Computed values

HSE06 hybrid DFT gives a Mg substitutional on Ga next to a Zn substitutional on Ga in gallium nitride (GaN) (charge 0, spin 1, about Cs symmetry, nucleus: Ga with 4 N at 1.91 to 1.96 Å, 3.88 Å from the atom with the most spin, mean of 2 alike) (remark: probably depends on the cell's size; the isotropic part lacks core polarization) a Fermi contact term for ⁶⁹Ga of -21.8 MHz and a dipolar hyperfine coupling T(⁶⁹Ga) (A∥ = A_iso + 2T) of 1.09 MHz.